Relaxed structures from a DFT study of Cd on Al's site in Ga3AlAs4 (P-43m)

They can include metastable forms and reference structures, such as a clean host or a free molecule. Learned potentials proposed many of the starting structures, and made any amorphous part.

A periodic cell (Al5As24CdGa18, charge -1), relaxed in r2SCAN:
48
Lattice="-5.6712 -5.6712 5.6712 -5.6712 5.6712 5.6712 -5.6712 0 -11.3425" pbc="T T T"
As -7.073 1.393 -7.113
Al -5.66 0.006 -5.692
Ga -8.49 2.808 -5.705
Ga -8.495 -2.816 -5.644
As -7.067 -1.385 -4.252
As -9.931 1.425 -4.257
As -9.852 -4.179 -4.177
Ga -2.849 0.026 -2.858
Ga -11.319 -2.816 -2.821
Ga -5.669 -2.819 -2.828
Ga -14.163 -0.038 -2.841
Ga -8.512 0.016 -2.841
Ga -11.376 2.809 -2.813
As -7.075 -4.239 -1.393
As -9.93 -1.38 -1.395
As -4.239 -1.417 -1.419
As -12.774 1.395 -1.387
As -7.086 1.432 -1.426
As -9.925 4.249 -1.425
Ga -8.508 -2.814 -0.001
Al -11.354 0.007 0.029
Al -5.663 0.008 -0.03
Cd 0 -0.001 -0.001
Ga -8.509 2.844 -0.002
As -9.94 -4.239 1.392
As -12.776 -1.418 1.417
As -7.086 -1.379 1.393
As -9.93 1.431 1.424
As -4.24 1.396 1.385
As -7.092 4.248 1.422
Ga -11.347 -2.819 2.825
Ga -5.697 -2.815 2.818
Ga -8.504 0.015 2.838
Ga -2.853 -0.039 2.838
Ga -5.641 2.809 2.809
Ga -14.166 0.026 2.855
As -7.161 -4.179 4.174
As -4.187 4.173 4.182
As -9.949 -1.386 4.25
As -4.273 -1.423 4.271
As -7.085 1.426 4.254
Ga -8.519 -2.816 5.64
Al -11.356 0.006 5.692
Al -5.673 0 5.67
Ga -8.527 2.808 5.701
As -7.071 -1.423 7.07
As -9.942 1.394 7.112
As -7.158 4.171 7.158

A periodic cell (Al5As24CdGa18, atomic moments summing to 0.6 μB), relaxed in r2SCAN:
48
Lattice="-5.6712 -5.6712 5.6712 -5.6712 5.6712 5.6712 -5.6712 0 -11.3425" pbc="T T T"
As -9.849 4.177 -7.157
As -7.065 1.39 -7.101
Ga -8.478 -2.801 -5.679
Al -5.645 0.003 -5.677
Ga -8.491 2.795 -5.701
As -9.93 1.423 -4.256
As -9.843 -4.128 -4.176
As -7.067 -1.387 -4.249
Ga -11.353 -2.804 -2.813
Ga -5.664 -2.821 -2.832
Ga -8.508 0.016 -2.841
Ga -2.83 -0.003 -2.837
Ga -11.371 2.801 -2.816
As -7.095 -4.235 -1.417
As -9.924 -1.383 -1.399
As -4.24 -1.423 -1.411
As -12.779 1.391 -1.399
As -7.08 1.427 -1.419
As -9.931 4.241 -1.422
Ga -8.507 -2.815 -0.002
Al -11.359 0.004 0.021
Al -5.658 0.006 -0.023
Ga -8.508 2.834 -0.001
As -9.923 -4.234 1.412
As -12.773 -1.426 1.407
As -7.091 -1.379 1.396
As -9.935 1.427 1.416
As -4.235 1.394 1.397
As -7.087 4.243 1.423
Ga -11.351 -2.823 2.829
Ga -5.668 -2.802 2.808
Ga -14.185 -0.014 2.835
Ga -8.508 0.016 2.838
Ga -2.844 -0.034 2.845
Ga -5.645 2.803 2.816
As -7.162 -4.129 4.18
As -9.952 -1.384 4.247
As -4.269 -1.409 4.266
As -7.086 1.425 4.254
Ga -8.537 -2.801 5.666
Al -11.372 0.002 5.678
Al -5.673 0.003 5.67
Ga -8.524 2.798 5.7
Cd -5.675 5.647 5.668
As -7.078 -1.409 7.071
As -9.953 1.392 7.1
As -7.162 4.172 7.161
Ga -8.5 -0.032 8.494

A periodic cell (Al11As48CdGa36, atomic moments summing to 0.6 μB), relaxed in r2SCAN:
96
Lattice="5.6712 11.3425 5.6712 5.6712 5.6712 -11.3425 -5.6712 11.3425 -5.6712" pbc="T T T"
Ga -0.017 14.172 -14.156
As 1.419 15.608 -12.767
Ga 2.83 8.539 -11.366
Al 0.006 11.352 -11.338
Ga 2.838 14.195 -11.343
Al 0.004 17.02 -11.346
Ga 2.842 19.865 -11.337
As 4.259 9.93 -9.924
As 1.42 12.77 -9.929
As -1.419 15.61 -9.922
As 4.261 15.609 -9.927
As 1.417 18.44 -9.929
As 4.253 21.288 -9.92
Ga 2.836 5.673 -8.497
Ga 0.011 8.515 -8.51
Ga 5.702 8.534 -8.49
Ga -2.825 11.344 -8.506
Ga 2.844 11.356 -8.508
Ga -0.001 14.182 -8.507
Ga 5.678 14.191 -8.5
Ga 2.843 17.026 -8.509
Ga 5.674 19.864 -8.508
Ga 2.833 22.696 -8.497
As 4.262 7.099 -7.092
As 1.421 9.939 -7.091
As 7.096 9.958 -7.069
As -1.42 12.77 -7.081
As 4.261 12.767 -7.084
As 1.422 15.602 -7.1
As 7.098 15.609 -7.09
As 4.266 18.438 -7.089
As 1.413 21.274 -7.084
As 7.077 21.297 -7.097
As 4.246 24.092 -7.056
Ga 2.833 2.844 -5.661
Al 0.006 5.681 -5.666
Ga 2.836 8.512 -5.673
Al -0.003 11.349 -5.668
Al 5.661 11.345 -5.659
Ga 2.836 14.185 -5.671
Ga 8.484 14.167 -5.652
Al 0.013 17.016 -5.681
Al 5.683 17.022 -5.668
Ga 2.846 19.86 -5.673
Ga -2.819 14.205 -5.64
As 1.415 7.098 -4.253
As -1.423 9.936 -4.254
As 4.243 9.931 -4.25
As 1.414 12.769 -4.256
As 4.259 15.602 -4.258
As 1.431 18.42 -4.285
As 7.104 18.441 -4.261
As 4.271 21.273 -4.261
As 7.058 12.749 -4.241
As -4.184 12.833 -4.185
As 9.852 15.514 -4.184
As -1.397 15.629 -4.247
Ga 0.02 19.838 -2.859
Ga -0.022 2.867 -2.842
Ga -2.838 5.694 -2.838
Ga 2.836 5.685 -2.827
Ga 0 8.524 -2.834
Ga 5.671 8.513 -2.836
Ga -2.82 11.38 -2.821
Ga 2.834 11.355 -2.829
Ga 0.005 14.194 -2.829
Ga 5.67 14.188 -2.826
Ga 2.846 17.024 -2.838
As 1.487 21.186 -1.49
As 1.42 4.259 -1.413
As -1.412 7.099 -1.414
As 4.26 7.096 -1.411
As 1.416 9.938 -1.412
As -1.399 12.777 -1.4
As 4.255 12.766 -1.407
As 1.423 15.617 -1.419
As 7.082 15.601 -1.4
As -1.411 18.449 -1.412
As 4.287 18.421 -1.426
Cd 0.003 0.009 0.003
Al 0.004 5.679 0.003
Ga 2.843 8.52 0.006
Al 0.003 11.36 0.003
Al 5.675 11.35 0.012
Ga 2.834 14.193 0.003
Al 0.004 17.03 0.003
Ga 2.859 19.843 -0.019
As 1.418 7.1 1.416
As 4.254 9.937 1.426
As 1.404 12.775 1.403
As 7.082 12.769 1.432
As 4.247 15.625 1.405
As 1.415 18.451 1.414
Ga 2.844 5.692 2.844
Ga 2.829 11.381 2.829
As 4.191 12.832 4.19

A periodic cell (Al11As48CdGa36, charge -1), relaxed in r2SCAN:
96
Lattice="5.6712 11.3425 5.6712 5.6712 5.6712 -11.3425 -5.6712 11.3425 -5.6712" pbc="T T T"
As 1.414 15.592 -12.77
Ga 2.831 14.174 -11.351
Al -0.002 17.004 -11.352
Al 0.003 11.338 -11.343
Ga 2.84 19.851 -11.34
As 4.258 9.907 -9.931
As 1.422 12.752 -9.926
As -1.42 15.59 -9.93
As 4.257 15.582 -9.928
As 1.417 18.422 -9.931
As 4.258 21.269 -9.924
Ga 5.701 8.516 -8.491
Ga 2.843 11.325 -8.515
Ga -0.011 14.159 -8.512
Ga 5.683 14.173 -8.499
Ga 2.842 17.004 -8.512
Ga 0 19.84 -8.507
Ga 5.676 19.845 -8.51
Ga 2.833 22.675 -8.497
Ga 5.639 25.501 -8.492
As 4.256 7.078 -7.099
As 1.413 9.918 -7.092
As 7.087 9.948 -7.06
As -1.428 12.749 -7.087
As 4.252 12.75 -7.091
As 1.419 15.577 -7.104
As 7.102 15.589 -7.084
As 4.262 18.42 -7.092
As 1.413 21.258 -7.081
As 7.07 21.288 -7.096
As 4.245 24.078 -7.061
Al 0 5.667 -5.669
Ga 2.831 8.488 -5.683
Al -0.008 11.333 -5.674
Al 5.652 11.334 -5.653
Ga 2.836 14.169 -5.672
Al 0.019 17.005 -5.692
Al 5.685 17.005 -5.673
Ga 2.845 19.84 -5.673
Ga 8.493 19.857 -5.704
Ga -2.819 14.188 -5.642
Ga 8.493 14.154 -5.638
As -1.427 9.922 -4.258
As 4.239 9.906 -4.253
As 1.412 12.75 -4.255
As -1.388 15.62 -4.257
As 4.262 15.587 -4.259
As 1.43 18.401 -4.281
As 7.104 18.419 -4.26
As 4.282 21.257 -4.276
As 1.416 7.08 -4.25
As 7.062 12.73 -4.241
As -4.186 12.825 -4.187
As 9.857 15.522 -4.185
Ga 0.034 19.826 -2.85
Ga 5.68 19.833 -2.851
Ga 2.851 22.646 -2.85
Ga 2.828 5.653 -2.829
Ga -0.008 8.502 -2.841
Ga 2.831 11.332 -2.83
Ga -2.825 11.365 -2.825
Ga 0.003 14.18 -2.832
Ga 5.67 14.169 -2.827
Ga -2.824 17.013 -2.825
Ga 2.846 17.004 -2.839
Ga 8.493 16.975 -2.821
As 1.487 21.193 -1.486
As 1.412 4.235 -1.414
As -1.418 7.077 -1.419
As 4.252 7.079 -1.419
As 1.415 9.91 -1.415
As 4.251 12.749 -1.41
As -1.397 12.756 -1.398
As 1.42 15.598 -1.414
As 7.067 15.585 -1.389
As -1.412 18.438 -1.413
As 4.282 18.407 -1.427
Al 0 5.657 -0.001
Ga 2.844 8.501 0.011
Al 0.001 11.331 0
Al 5.67 11.334 0.012
Ga 2.833 14.174 0.004
Ga 8.493 14.162 0.008
Al 0.003 17.02 0.002
Ga 2.851 19.829 -0.032
Cd 0.003 22.674 0.003
As 1.418 7.075 1.418
As 4.259 9.918 1.429
As 7.083 12.748 1.432
As 1.4 12.751 1.399
As 4.247 15.616 1.398
As 1.414 18.442 1.414
Ga 2.828 11.36 2.827
Ga 5.639 14.185 2.821
Ga 2.825 17.014 2.824
As 4.189 12.819 4.189

A periodic cell (Al5As24CdGa18, net moment 1 μB), relaxed in HSE06 with forces of up to 0.13 eV/Å left:
48
Lattice="-5.6712 -5.6712 5.6712 -5.6712 5.6712 5.6712 -5.6712 0 -11.3425" pbc="T T T"
As -7.064 1.385 -7.098
As -9.851 4.183 -7.148
Ga -8.474 -2.797 -5.69
Al -5.638 0.001 -5.682
Ga -8.49 2.796 -5.702
As -7.064 -1.385 -4.255
As -9.929 1.425 -4.256
As -9.843 -4.118 -4.175
As -12.824 4.178 -4.183
Ga -11.368 -2.798 -2.814
Ga -5.669 -2.826 -2.835
Ga -8.512 0.01 -2.844
Ga -2.826 0.001 -2.826
Ga -11.373 2.799 -2.816
As -7.102 -4.238 -1.416
As -9.932 -1.382 -1.398
As -4.242 -1.432 -1.416
As -12.771 1.383 -1.395
As -7.085 1.425 -1.426
As -9.927 4.234 -1.424
Ga -8.508 -2.811 0
Al -11.359 0.002 0.033
Al -5.656 0.008 -0.036
Ga -8.506 2.831 0
As -9.918 -4.241 1.409
As -12.769 -1.437 1.413
As -7.081 -1.376 1.388
As -9.93 1.423 1.421
As -4.241 1.391 1.392
As -7.092 4.241 1.43
Ga -11.341 -2.83 2.832
Ga -5.665 -2.796 2.808
Ga -14.184 -0.021 2.83
Ga -8.504 0.009 2.839
Ga -2.842 -0.03 2.841
Ga -5.643 2.806 2.819
As -7.148 -4.125 4.192
As -9.958 -1.378 4.252
As -4.271 -1.401 4.268
As -7.089 1.427 4.254
Ga -8.542 -2.798 5.667
Al -11.381 0.001 5.682
Al -5.674 0.011 5.67
Ga -8.522 2.802 5.703
Cd -5.679 5.64 5.665
As -7.083 -1.401 7.065
As -9.958 1.39 7.096
Ga -8.504 -0.027 8.497

A periodic cell (Al5As24CdGa18, charge -1), relaxed in HSE06:
48
Lattice="-5.6712 -5.6712 5.6712 -5.6712 5.6712 5.6712 -5.6712 0 -11.3425" pbc="T T T"
As -7.07 1.392 -7.113
Al -5.655 0.005 -5.697
Ga -8.49 2.81 -5.708
Ga -8.496 -2.817 -5.644
As -7.062 -1.382 -4.258
As -9.931 1.428 -4.258
As -9.862 -4.184 -4.187
Ga -2.846 0.031 -2.853
Ga -11.319 -2.816 -2.825
Ga -5.672 -2.82 -2.827
Ga -14.165 -0.036 -2.84
Ga -8.515 0.011 -2.843
Ga -11.38 2.807 -2.813
As -7.076 -4.241 -1.39
As -9.936 -1.377 -1.392
As -4.237 -1.419 -1.421
As -12.773 1.39 -1.381
As -7.088 1.43 -1.432
As -9.922 4.245 -1.43
Ga -8.508 -2.809 -0.001
Al -11.354 0.007 0.037
Al -5.664 0.008 -0.038
Cd -0.001 0 -0.001
Ga -8.508 2.841 -0.002
As -9.939 -4.241 1.389
As -12.779 -1.419 1.42
As -7.08 -1.376 1.39
As -9.928 1.431 1.43
As -4.243 1.39 1.38
As -7.095 4.245 1.428
Ga -11.344 -2.819 2.825
Ga -5.696 -2.815 2.82
Ga -8.502 0.011 2.841
Ga -2.851 -0.037 2.837
Ga -5.637 2.808 2.811
Ga -14.169 0.031 2.851
As -7.151 -4.184 4.183
As -4.194 4.181 4.19
As -9.953 -1.383 4.256
As -4.272 -1.42 4.273
As -7.084 1.428 4.256
Ga -8.519 -2.819 5.639
Al -11.361 0.005 5.696
Al -5.673 0.002 5.671
Ga -8.526 2.809 5.704
As -7.072 -1.421 7.067
As -9.946 1.392 7.11
As -7.151 4.179 7.151

A periodic cell (Al5As24CdGa18, net moment 1 μB), relaxed in DD-RSH-CAM:
48
Lattice="-5.6712 -5.6712 5.6712 -5.6712 5.6712 5.6712 -5.6712 0 -11.3425" pbc="T T T"
As -9.848 4.179 -7.152
As -7.059 1.381 -7.097
Ga -8.471 -2.795 -5.689
Al -5.636 0.001 -5.683
Ga -8.487 2.793 -5.703
As -7.059 -1.38 -4.257
As -9.931 1.424 -4.258
As -9.838 -4.114 -4.17
As -12.829 4.174 -4.18
Ga -11.366 -2.795 -2.811
Ga -5.67 -2.827 -2.835
Ga -8.512 0.009 -2.844
Ga -2.829 -0.001 -2.83
Ga -11.373 2.797 -2.813
As -7.098 -4.24 -1.412
As -9.934 -1.377 -1.392
As -4.243 -1.431 -1.414
As -12.77 1.379 -1.39
As -7.083 1.422 -1.424
As -9.928 4.236 -1.423
Ga -8.508 -2.811 -0.001
Al -11.36 0.002 0.036
Al -5.655 0.007 -0.038
Ga -8.506 2.83 0
As -9.922 -4.243 1.406
As -12.768 -1.435 1.411
As -7.08 -1.371 1.383
As -9.933 1.42 1.419
As -4.243 1.386 1.388
As -7.091 4.241 1.428
Ga -11.342 -2.83 2.832
Ga -5.664 -2.793 2.805
Ga -14.182 -0.02 2.833
Ga -8.504 0.009 2.839
Ga -2.845 -0.03 2.844
Ga -5.643 2.803 2.816
As -7.156 -4.12 4.184
As -9.962 -1.374 4.253
As -4.274 -1.399 4.272
As -7.086 1.425 4.256
Ga -8.545 -2.795 5.667
Al -11.383 -0.001 5.683
Al -5.674 0.012 5.67
Ga -8.525 2.799 5.703
Cd -5.678 5.647 5.667
As -7.078 -1.399 7.061
As -9.962 1.385 7.095
Ga -8.501 -0.027 8.494

A periodic cell (Al5As24CdGa18, charge -1), relaxed in DD-RSH-CAM:
48
Lattice="-5.6712 -5.6712 5.6712 -5.6712 5.6712 5.6712 -5.6712 0 -11.3425" pbc="T T T"
As -7.069 1.389 -7.11
Al -5.661 0.007 -5.691
Ga -8.49 2.807 -5.706
Ga -8.495 -2.816 -5.645
As -7.062 -1.381 -4.256
As -9.935 1.421 -4.26
As -9.856 -4.183 -4.18
Ga -2.849 0.025 -2.858
Ga -11.318 -2.816 -2.821
Ga -5.669 -2.819 -2.828
Ga -14.163 -0.039 -2.842
Ga -8.512 0.015 -2.841
Ga -11.375 2.809 -2.813
As -7.071 -4.243 -1.39
As -9.934 -1.375 -1.389
As -4.244 -1.412 -1.414
As -12.77 1.391 -1.384
As -7.082 1.428 -1.423
As -9.929 4.254 -1.42
Ga -8.508 -2.814 -0.002
Al -11.354 0.008 0.03
Al -5.664 0.009 -0.029
Cd 0 0 0
Ga -8.509 2.844 -0.003
As -9.944 -4.243 1.389
As -12.772 -1.414 1.412
As -7.082 -1.375 1.388
As -9.933 1.427 1.421
As -4.244 1.391 1.381
As -7.088 4.252 1.418
Ga -11.347 -2.819 2.825
Ga -5.696 -2.815 2.818
Ga -8.504 0.014 2.838
Ga -2.853 -0.04 2.838
Ga -5.641 2.809 2.809
Ga -14.166 0.025 2.855
As -7.157 -4.183 4.177
As -4.192 4.177 4.188
As -9.954 -1.381 4.256
As -4.277 -1.418 4.276
As -7.081 1.421 4.258
Ga -8.519 -2.816 5.64
Al -11.356 0.007 5.692
Al -5.673 0.001 5.671
Ga -8.527 2.807 5.7
As -7.066 -1.419 7.066
As -9.946 1.39 7.108
As -7.153 4.175 7.153
